Crystal; Symmetry; System; Method; Remark; Result
MnRhNiGa; F-43m; (110) surface, 4.2 Å film; DFT (PBEsol); -; "density of states within about 0.2 eV of the Fermi level 0.540 states/eV per atom; spin polarisation near the Fermi level 8.92 %; largest spin moment on one atom 3.756 μB"
YScAuAg; -; thin film exposing the (110) face, t ≈ 10 Å, outermost Ag atoms replaced with Mg; DFT-LDA; -; density of states within about 0.2 eV of the Fermi level 0.991 states/eV per atom
MgSc3In2; -; thin film exposing the (10-10) face, thickness ≈ 9 Å, indexed as {211} in the underlying cubic cell, Al substituted for the outermost In; DFT-LDA; -; density of states within about 0.2 eV of the Fermi level 1.169 states/eV per atom
ScZrRuIr; F-43m; (110) surface, 6.8 Å film; optB88-vdW; doubtful; density of states within about 0.2 eV of the Fermi level 0.784 states/eV per atom
Ti5Zn2Al; I4/mmm, no. 139; -; r2SCAN+D3(BJ); -; density of states within about 0.2 eV of the Fermi level 0.983 states/eV per atom
Mg2LaZn2(100) surface; I4/mmm, no. 139; d_slab = 8.6 Å; DFT-LDA; -; density of states within about 0.2 eV of the Fermi level 0.849 states/eV per atom
WMoVSe6; Cm, no. 8; -; rVV10; -; "density of states within about 0.2 eV of the Fermi level 0.287 states/eV per atom; spin polarisation near the Fermi level -18.20 %; largest spin moment on one atom 0.606 μB"
YSi2 (yttrium disilicide); -; thin film exposing the (10-11) face, t ≈ 8 Å, outermost Si atoms replaced with Sn; DFT (PBEsol); -; density of states within about 0.2 eV of the Fermi level 0.466 states/eV per atom
MnGeS4; C2/m, no. 12; -; DFT-LDA; -; "density of states within about 0.2 eV of the Fermi level 0.340 states/eV per atom; spin polarisation near the Fermi level 9.44 %; largest spin moment on one atom 2.593 μB"
Nb4V2Mo3; P-3m1, no. 164; -; DFT (PBEsol); -; density of states within about 0.2 eV of the Fermi level 1.000 states/eV per atom
Ti3C2O; C2/m; (010) surface, 9.1 Å film; DFT (PBEsol); -; density of states within about 0.2 eV of the Fermi level 0.489 states/eV per atom
Ta2Nb2CN; P3m1, no. 156; -; HSE06 hybrid DFT; -; density of states within about 0.2 eV of the Fermi level 0.328 states/eV per atom